DFT results

formula  symmetry  system  measured  theory  result
Zn₂GeSe₄  I-4  -  -  DFT-r2SCAN  E_form -0.61 eV/atom
Al₂SiTe  I-42d  -  -  HSE06+D3  calculated VBM–CBM gap 1.51 eV
NiHo₂Si  Amm2  -  -  DFT-r2SCAN  theoretical density 8.34 g/cm3; energy above the convex hull of competing phases 41 meV/atom; electronic DOS g(EF) 0.67 per eV per atom
Co  Fm-3m  -  bulk modulus = 187 GPa (fcc)  PBEsol, Reuss's bound at 300 K  PBEsol Reuss bulk modulus KR at 300 K 230.9 GPa
Mn₃V₃Si₂  R3m  (0001) face  -  DFT-r2SCAN  γ_surf 2.41 J/m^2
ordered Hf₀.₇₅Zr₀.₂₅N  R-3m  (01-18) face  -  DFT-r2SCAN  γ_surf 1.63 J/m^2
Bi₂Ca₄O  I4/mmm  (001) face  -  DFT-r2SCAN  ionization energy 3.72 eV
NbScP  Pnma  (102) face  -  DFT-r2SCAN  γ_surf 1.97 J/m^2
La3GeN  Pm-3m  -  -  DFT-r2SCAN  a* minus b* in the CIE L*a*b* colour space -12.1
Pb₃CuCa₅  P6₃/mcm  -  -  DFT-PBEsol  E_form -0.45 eV/atom
In₂Ca₃O₆  Pbam  -  -  r2SCAN with independent particles and HSE06's gap, at long wavelengths  long-wavelength birefringence in the independent-particle approximation 0.041; n(0) (IPA) 1.93
PbZrO4  P2/c  temperature: 300  -  DFT-r2SCAN  largest principal value of the lattice thermal conductivity tensor at 300 K calculated with the r²SCAN functional 10.06 W m⁻¹ K⁻¹; lattice contribution to the thermal conductivity at 300 K (directional average, single isotope per element, r2SCAN + BTE) 8.74 W m⁻¹ K⁻¹; four-phonon (4ph) share of scattering among the phonons responsible for heat transport at 300 K from the Peierls–Boltzmann equation in r2SCAN 3.3 %; cutoff MFP giving half of the total lattice thermal conductivity at 300 K by the BTE with the r2SCAN meta-GGA 43.8 nm; lattice contribution to the thermal conductivity along a at 300 K (Boltzmann transport, r2SCAN functional) 9.42 W m⁻¹ K⁻¹; b-axis lattice thermal conductivity at 300 K from the Boltzmann transport equation with r2SCAN 6.74 W m⁻¹ K⁻¹